First-principles data

## low-density amorphous InGaZnO4 (4.75 g/cm³), O atom (neighbours Zn at 2.00 Å (which has 4 O), In at 2.03 Å (6 O), In at 2.09 Å (5 O); 3.78 Å from the defect) at an O vacancy (charge 0; the missing O was bonded to 3 In; nearest metals In at 1.9 Å, In at 2.1 Å, In at 2.4 Å, Ga at 3.3 Å and Ga at 3.6 Å), 1 eV broadening applied, energy calibrant: measured ZnO peak
r2SCAN with a full core hole results
remark: such values missed their lab check; a learned potential made the glass
onset energy of the oxygen K-edge NEXAFS spectrum at the 0.25 Mb level: 531.12 eV
O K-edge XAS centroid (528–548 eV): 538.32 eV
O K-edge XAS peak position (1st of 3 peaks): 535.0 eV
O K-edge absorption peak energy (2nd of 3 peaks): 538.6 eV
O K-edge absorption peak energy (3rd of 3 peaks): 546.0 eV

## OH-terminated amorphous HfO2 (6.7 OH nm⁻²), SiH4 adsorbed, at a gas pressure of 10 Pa, in a 1.19 nm² simulation cell
transition-state theory on optB88-vdW//r2SCAN+rVV10 results
remark: not checked against measurements; one patch of a glass that a learned potential made
common logarithm of the fraction of sites occupied by the intact molecule at equilibrium at 250 °C, disregarding reactions: -6.6

## AlN(10-10) with Al-NH2 and N-H surface groups, one on each top Al and N atom, reaction N-H* + N-AlMeCl* → (N)2AlCl* + CH4 (later ligand exchange; following N-H* + AlMe2Cl → N-AlMeCl* + CH4; the grafted Al is bonded to one N and one NH2 of the surface), periodic surface cell, 0.93 nm²
rev-vdW-DF2//r2SCAN+rVV10 results
remark: not checked against measurements; may be largely strain
energy of reaction to the separated products: 0.53 eV
pre-desorption reaction energy (to adsorbed products): 0.38 eV
energy needed to release the adsorbed product into the gas phase: 0.14 eV

## Ni3Sn (space group P63/mmc), averaged over orientations, single crystal with fully diffuse surfaces
PBEsol + a Boltzmann size-effect model results
remark: not checked against measurements; its bulk resistivity comes from a calculation that missed its lab check
295 K resistivity of a 5 nm-thick film: 28.7 uOhm cm
295 K resistivity of a 10 nm-thick film: 21.2 uOhm cm
295 K resistivity of a 20 nm-thick film: 17.0 uOhm cm
295 K resistivity of a 50 nm-thick film: 14.5 uOhm cm

## Co(0001) with adsorbed WCl6 and no other surface species or termination layer, coverage 1.19 per nm², reacted: split into WCl4 (on Co) and 2 × Cl (on Co), 2 W-Cl bonds opened
r2SCAN+rVV10 results
remark: this method missed its lab check; other products may be lower
adsorption energy with surface reaction, referenced to the gas-phase molecule (exothermic negative): -5.79 eV

## a-InGaZnO (In:Ga:Zn = 1:3:2), O atom (bonded to 1 Ga and 2 Zn; 2.69 Å from the defect) at interstitial H (charge -1; as a hydroxyl; nearest metals Ga at 2.3 Å, Zn at 2.5 Å, Ga at 2.8 Å, Zn at 2.8 Å and Ga at 2.9 Å)
LAK on r2SCAN geometries results
remark: such values missed their lab check; a learned potential made the glass; metals trap two of the electrons, and in HSE06 such forms are almost never as stable as charge +1
¹⁷O quadrupolar coupling constant C_Q: 5.45 MHz

## H/Si(001)-(2×1), reaction GeH4(g) + H* → GeH3* + H2(g) (exchange with a surface group; the molecule's Ge atom gives one of its own H atoms to the leaving group, and takes the surface's) at a surface Ge atom next to Si, periodic surface cell, 2.36 nm²
transition-state theory on rev-vdW-DF2//r2SCAN+rVV10 results
remark: not checked against measurements
log₁₀ of the rate of crossing the barrier from the gas, per free site, in s⁻¹, at p = 1 Torr and T = 400 °C: -8.3
log₁₀ of the rate of crossing the barrier from the gas, per free site, in s⁻¹, at p = 1 Torr and T = 600 °C: -5.1
log₁₀ of the rate of crossing the barrier from the gas, per free site, in s⁻¹, at p = 1 Torr and T = 800 °C: -3.1
log₁₀ of the rate of crossing the barrier from the gas, per free site, in s⁻¹, at p = 1 Torr and T = 1000 °C: -1.7

## diamond-cubic Ge (space group Fd-3m), point defect Mn_{Ge}
r2SCAN results
nearest-neighbour distance dNN of Mn (neighbour: Ge), charge 0: 2.44 Å
displacement of Mn from the lattice site in charge state 0: 0.07 Å
nearest-neighbour distance dNN of Mn (neighbour: Ge), charge -1: 2.42 Å
displacement of Mn from the lattice site in charge state -1: 0.09 Å

## gas-phase dissociative ionization e⁻ + Mo(NtBu)2Br2 → Mo(NtBu)Br2⁺ + NtBu + 2 e⁻
PBE0-D3(BJ)//ωB97X-D3(BJ) results
remark: not checked against measurements; the double hybrid and the other functionals disagree
thermodynamic energy threshold E_thr at 0 K: 12.01 eV

## non-crystalline SiOₓ of composition x = 1.75 (Si40O70 cell), reaction Si-Si + H2O → Si-OH + H-Si of one molecule with one Si-Si bond, at the bond with the lowest-energy activated complex found
r2SCAN on r2SCAN+rVV10 geometries results
remark: barely checked against measurements; the glass is a bond-switching model; probably about 0.2 eV too low, to judge by coupled cluster on molecules
reaction barrier measured from the molecule's most stable state beside the bond: 2.05 eV

## the gas-phase dissociative electron attachment e⁻ + CoClBr → CoBr⁻ + Cl
r2SCAN-D4//ωB97X-D3(BJ) results
remark: not checked against measurements; a ground state's spin is unsure
thermodynamic energy threshold E_thr at 0 K: 2.69 eV

## the gas-phase dissociative electron attachment e⁻ + MoF4Cl → MoF3Cl + F⁻
ωB97M-V//ωB97X-D3(BJ) results
remark: not checked against measurements
thermodynamic energy threshold E_thr at 0 K: 0.46 eV

## amorphous In-Ga-Zn oxide (In:Ga:Zn = 1:2:1), O atom (bonded to 2 Ga and 1 Zn at 1.79 to 1.96 Å), defect-free, quenched sample 4
HSE06 on r2SCAN geometries results
remark: such values missed their lab check; a learned potential made the glass
¹⁷O quadrupolar coupling constant C_Q: 4.86 MHz

## bare W(110), reaction SiH(NMe2)3 → SiH(NMe2)2* + NMe2* (SiH(NMe2)3 = tris(dimethylamino)silane) at a full inhibitor layer of (dimethylamino)trimethylsilane (bound by SiMe3(NMe2) → SiC5H14N* + ½ H2; 2.0 per nm²), 1.48 nm² cell, gas at 10 Pa
transition-state theory on r2SCAN+rVV10 results
remark: not checked against measurements; an unconfirmed saddle; other bonds change too; the inhibitors move aside, over an unknown barrier; with estimated vibrations
log10 A (s⁻¹), reaction from the adsorbed state, 250 °C: 10.3
log10 of the forward rate constant from the adsorbed state (s⁻¹) at 250 °C: -1.5

## ReH2⁻ formation by electron attachment to gas-phase ReH3 with loss of a neutral hydrogen atom
B2GP-PLYP-D3(BJ)//ωB97X-D3(BJ) results
remark: not checked against measurements; a ground state's spin is unsure
thermodynamic energy threshold E_thr at 0 K: 1.18 eV

## amorphous Zr2Al2O7 with one added Li atom, averaged over cells with only the lowest-energy site of each counted
DD-PBE0 on r2SCAN geometries results
remark: not checked against measurements; a learned potential made the glass; charge or spin leaves the guest in some cells
(+/0) donor level above the valence band: 5.00 eV